Computed values

Fe<sub>2</sub>Al<sub>2</sub>Sb<sub>2</sub>O<sub>9</sub> (Pbam, orthorhombic)
functional: r2SCAN+U
remark: without scattering by spins
a-axis lattice thermal conductivity κ<sub>lat</sub> at room temperature (r2SCAN+U, phonon BTE): 8.33 W m⁻¹ K⁻¹
b-axis lattice thermal conductivity κ<sub>l</sub> at room temperature from Boltzmann transport theory at the r²SCAN+U level: 8.98 W m⁻¹ K⁻¹
lattice thermal conductivity along the c axis at room temperature (BTE, r2SCAN+U): 11.66 W m⁻¹ K⁻¹
phonon thermal conductivity κ<sub>ph</sub> in the direction where it is highest, from the Boltzmann equation with r2SCAN+U at room temperature: 11.66 W m⁻¹ K⁻¹
average κ<sub>L</sub> at room temperature without isotope scattering (r2SCAN+U, phonon BTE): 9.72 W m⁻¹ K⁻¹

WSi<sub>2</sub>O<sub>6</sub> (C2/c, monoclinic)
functional: r2SCAN+U
remark: without scattering by spins
a-axis lattice thermal conductivity κ<sub>lat</sub> at room temperature (r2SCAN+U, phonon BTE): 5.39 W m⁻¹ K⁻¹
b-axis lattice thermal conductivity κ<sub>l</sub> at room temperature from Boltzmann transport theory at the r²SCAN+U level: 4.22 W m⁻¹ K⁻¹
lattice thermal conductivity along the c axis at room temperature (BTE, r2SCAN+U): 7.71 W m⁻¹ K⁻¹
phonon thermal conductivity κ<sub>ph</sub> in the direction where it is highest, from the Boltzmann equation with r2SCAN+U at room temperature: 7.71 W m⁻¹ K⁻¹
average κ<sub>L</sub> at room temperature without isotope scattering (r2SCAN+U, phonon BTE): 5.70 W m⁻¹ K⁻¹

Mg<sub>2</sub>Co<sub>3</sub>O<sub>8</sub> (P-1, triclinic)
functional: r2SCAN+U
remark: without scattering by spins
a-axis lattice thermal conductivity κ<sub>lat</sub> at room temperature (r2SCAN+U, phonon BTE): 22.02 W m⁻¹ K⁻¹
b-axis lattice thermal conductivity κ<sub>l</sub> at room temperature from Boltzmann transport theory at the r²SCAN+U level: 22.21 W m⁻¹ K⁻¹
lattice thermal conductivity along the c axis at room temperature (BTE, r2SCAN+U): 16.39 W m⁻¹ K⁻¹
phonon thermal conductivity κ<sub>ph</sub> in the direction where it is highest, from the Boltzmann equation with r2SCAN+U at room temperature: 22.24 W m⁻¹ K⁻¹
average κ<sub>L</sub> at room temperature without isotope scattering (r2SCAN+U, phonon BTE): 19.19 W m⁻¹ K⁻¹

SrCuF<sub>4</sub> (I4/mcm, tetragonal)
functional: r2SCAN+U
remark: without scattering by spins
a-axis lattice thermal conductivity κ<sub>lat</sub> at room temperature (r2SCAN+U, phonon BTE): 3.28 W m⁻¹ K⁻¹
b-axis lattice thermal conductivity κ<sub>l</sub> at room temperature from Boltzmann transport theory at the r²SCAN+U level: 3.28 W m⁻¹ K⁻¹
lattice thermal conductivity along the c axis at room temperature (BTE, r2SCAN+U): 3.34 W m⁻¹ K⁻¹
phonon thermal conductivity κ<sub>ph</sub> in the direction where it is highest, from the Boltzmann equation with r2SCAN+U at room temperature: 3.34 W m⁻¹ K⁻¹
average κ<sub>L</sub> at room temperature without isotope scattering (r2SCAN+U, phonon BTE): 3.30 W m⁻¹ K⁻¹

YCr(BO<sub>3</sub>)<sub>2</sub> (R-3, rhombohedral)
functional: r2SCAN+U
remark: without scattering by spins
a-axis lattice thermal conductivity κ<sub>lat</sub> at room temperature (r2SCAN+U, phonon BTE): 12.95 W m⁻¹ K⁻¹
b-axis lattice thermal conductivity κ<sub>l</sub> at room temperature from Boltzmann transport theory at the r²SCAN+U level: 12.95 W m⁻¹ K⁻¹
lattice thermal conductivity along the c axis at room temperature (BTE, r2SCAN+U): 10.68 W m⁻¹ K⁻¹
phonon thermal conductivity κ<sub>ph</sub> in the direction where it is highest, from the Boltzmann equation with r2SCAN+U at room temperature: 12.95 W m⁻¹ K⁻¹
average κ<sub>L</sub> at room temperature without isotope scattering (r2SCAN+U, phonon BTE): 12.30 W m⁻¹ K⁻¹

CaCu<sub>3</sub>Fe<sub>2</sub>Sb<sub>2</sub>O<sub>12</sub> (Pn-3, cubic)
functional: r2SCAN+U
remark: without scattering by spins
a-axis lattice thermal conductivity κ<sub>lat</sub> at room temperature (r2SCAN+U, phonon BTE): 8.25 W m⁻¹ K⁻¹
b-axis lattice thermal conductivity κ<sub>l</sub> at room temperature from Boltzmann transport theory at the r²SCAN+U level: 8.25 W m⁻¹ K⁻¹
lattice thermal conductivity along the c axis at room temperature (BTE, r2SCAN+U): 8.25 W m⁻¹ K⁻¹
phonon thermal conductivity κ<sub>ph</sub> in the direction where it is highest, from the Boltzmann equation with r2SCAN+U at room temperature: 8.25 W m⁻¹ K⁻¹
average κ<sub>L</sub> at room temperature without isotope scattering (r2SCAN+U, phonon BTE): 8.29 W m⁻¹ K⁻¹

MgNi<sub>2</sub>F<sub>6</sub> (P-31m, trigonal)
functional: r2SCAN+U
remark: without scattering by spins
a-axis lattice thermal conductivity κ<sub>lat</sub> at room temperature (r2SCAN+U, phonon BTE): 11.91 W m⁻¹ K⁻¹
b-axis lattice thermal conductivity κ<sub>l</sub> at room temperature from Boltzmann transport theory at the r²SCAN+U level: 11.91 W m⁻¹ K⁻¹
lattice thermal conductivity along the c axis at room temperature (BTE, r2SCAN+U): 9.61 W m⁻¹ K⁻¹
phonon thermal conductivity κ<sub>ph</sub> in the direction where it is highest, from the Boltzmann equation with r2SCAN+U at room temperature: 11.91 W m⁻¹ K⁻¹
average κ<sub>L</sub> at room temperature without isotope scattering (r2SCAN+U, phonon BTE): 11.31 W m⁻¹ K⁻¹

SrFe(PO<sub>4</sub>)F<sub>2</sub> (P2<sub>1</sub>/c, monoclinic)
functional: r2SCAN+U
remark: without scattering by spins
a-axis lattice thermal conductivity κ<sub>lat</sub> at room temperature (r2SCAN+U, phonon BTE): 1.56 W m⁻¹ K⁻¹
b-axis lattice thermal conductivity κ<sub>l</sub> at room temperature from Boltzmann transport theory at the r²SCAN+U level: 0.85 W m⁻¹ K⁻¹
lattice thermal conductivity along the c axis at room temperature (BTE, r2SCAN+U): 1.65 W m⁻¹ K⁻¹
phonon thermal conductivity κ<sub>ph</sub> in the direction where it is highest, from the Boltzmann equation with r2SCAN+U at room temperature: 1.74 W m⁻¹ K⁻¹
average κ<sub>L</sub> at room temperature without isotope scattering (r2SCAN+U, phonon BTE): 1.28 W m⁻¹ K⁻¹

low-temperature tetragonal La<sub>2</sub>NiO<sub>4</sub>
functional: r2SCAN+U
remark: without scattering by spins
a-axis lattice thermal conductivity κ<sub>lat</sub> at room temperature (r2SCAN+U, phonon BTE): 2.76 W m⁻¹ K⁻¹
b-axis lattice thermal conductivity κ<sub>l</sub> at room temperature from Boltzmann transport theory at the r²SCAN+U level: 2.76 W m⁻¹ K⁻¹
lattice thermal conductivity along the c axis at room temperature (BTE, r2SCAN+U): 2.90 W m⁻¹ K⁻¹
phonon thermal conductivity κ<sub>ph</sub> in the direction where it is highest, from the Boltzmann equation with r2SCAN+U at room temperature: 2.90 W m⁻¹ K⁻¹
average κ<sub>L</sub> at room temperature without isotope scattering (r2SCAN+U, phonon BTE): 2.82 W m⁻¹ K⁻¹

Sr<sub>6</sub>MnSc(BO<sub>3</sub>)<sub>6</sub> (P-1, triclinic)
functional: r2SCAN+U
remark: without scattering by spins
a-axis lattice thermal conductivity κ<sub>lat</sub> at room temperature (r2SCAN+U, phonon BTE): 2.22 W m⁻¹ K⁻¹
b-axis lattice thermal conductivity κ<sub>l</sub> at room temperature from Boltzmann transport theory at the r²SCAN+U level: 2.25 W m⁻¹ K⁻¹
lattice thermal conductivity along the c axis at room temperature (BTE, r2SCAN+U): 2.19 W m⁻¹ K⁻¹
phonon thermal conductivity κ<sub>ph</sub> in the direction where it is highest, from the Boltzmann equation with r2SCAN+U at room temperature: 2.61 W m⁻¹ K⁻¹
average κ<sub>L</sub> at room temperature without isotope scattering (r2SCAN+U, phonon BTE): 2.31 W m⁻¹ K⁻¹

CrTaO<sub>4</sub> (C2/m, monoclinic)
functional: r2SCAN+U
remark: without scattering by spins
a-axis lattice thermal conductivity κ<sub>lat</sub> at room temperature (r2SCAN+U, phonon BTE): 19.37 W m⁻¹ K⁻¹
b-axis lattice thermal conductivity κ<sub>l</sub> at room temperature from Boltzmann transport theory at the r²SCAN+U level: 33.02 W m⁻¹ K⁻¹
lattice thermal conductivity along the c axis at room temperature (BTE, r2SCAN+U): 19.78 W m⁻¹ K⁻¹
phonon thermal conductivity κ<sub>ph</sub> in the direction where it is highest, from the Boltzmann equation with r2SCAN+U at room temperature: 33.02 W m⁻¹ K⁻¹
average κ<sub>L</sub> at room temperature without isotope scattering (r2SCAN+U, phonon BTE): 23.91 W m⁻¹ K⁻¹

LiCo<sub>8</sub>O<sub>16</sub> (P-1, triclinic)
functional: r2SCAN+U+rVV10
remark: without scattering by spins
a-axis lattice thermal conductivity κ<sub>lat</sub> at room temperature (r2SCAN+U, phonon BTE): 34.73 W m⁻¹ K⁻¹
b-axis lattice thermal conductivity κ<sub>l</sub> at room temperature from Boltzmann transport theory at the r²SCAN+U level: 31.00 W m⁻¹ K⁻¹
lattice thermal conductivity along the c axis at room temperature (BTE, r2SCAN+U): 64.47 W m⁻¹ K⁻¹
average κ<sub>L</sub> at room temperature without isotope scattering (r2SCAN+U, phonon BTE): 45.60 W m⁻¹ K⁻¹
phonon thermal conductivity κ<sub>ph</sub> in the direction where it is highest, from the Boltzmann equation with r2SCAN+U at room temperature: 72.17 W m⁻¹ K⁻¹